Computed values

[DD-PBE0 on HSE06 geometries] α-alumina, N–vacancy defect pair (NO–VO), q = +2, S = 1/2, approximately C1 symmetry: net spin on all the Al atoms = 0.02 electrons, net spin on all the N atoms = 0.83 electrons, net spin on all the O atoms = 0.15 electrons